ordered Mo0.5W0.5B4 in C2/m, No. 12, +1.2% uniaxial strain along [001] / PBEsol / distance from boron to the furthest atom in its first coordination sphere: 1.943 Å / mean transverse normal strain: -0.220 %
FeNiB2 in Amm2, No. 38, -2.4% uniaxial strain along [010] / LDA / distance from boron to the furthest atom in its first coordination sphere: 2.099 Å / mean transverse normal strain: 0.835 %
FeCoB2 in Pmn21, -0.75% biaxial strain in the (001) plane / PBE / distance from boron to the furthest atom in its first coordination sphere: 1.804 Å / perpendicular strain ε⊥ along the (001) normal: 0.646 %
AlB3N4 in Pmm2, No. 25, at 1 GPa / PBE+D3(BJ) / distance from boron to the furthest atom in its first coordination sphere: 1.578 Å / ΔV/V: -3.193 %
FeB in Pnma, No. 62, -1.2% uniaxial strain along [010] / PBEsol / distance from boron to the furthest atom in its first coordination sphere: 1.782 Å / mean transverse normal strain: 0.481 %
LiCuB2C2 in Imm2, +0.8% uniaxial strain along [001] / PBEsol / distance from boron to the furthest atom in its first coordination sphere: 1.611 Å / mean transverse normal strain: -0.202 %
Ru3AuAlB7 in Pm, No. 6, -1% biaxial strain in the (001) plane / PBEsol / distance from boron to the furthest atom in its first coordination sphere: 2.196 Å / perpendicular strain ε⊥ along the (001) normal: 2.378 %
B2NP in Cmm2, No. 35 / r2SCAN+D3(BJ) / distance from boron to the furthest atom in its first coordination sphere: 1.550 Å
Ir2B3 in C2/m, No. 12, -0.75% uniaxial strain along [001] / r2SCAN / distance from boron to the furthest atom in its first coordination sphere: 2.273 Å / mean transverse normal strain: 0.271 %
Y2FeCo3B4 in C222, No. 21, +1.2% uniaxial strain along [001] / PBEsol / distance from boron to the furthest atom in its first coordination sphere: 1.999 Å / mean transverse normal strain: -0.251 %
AlBN2 in Pmmn, No. 59, at 4 GPa / rev-vdW-DF2 / distance from boron to the furthest atom in its first coordination sphere: 1.538 Å / ΔV/V: -6.502 %
B8N7P in Cm, No. 8, -0.8% uniaxial strain along [100] / PBE / distance from boron to the furthest atom in its first coordination sphere: 1.823 Å / mean transverse normal strain: 0.086 %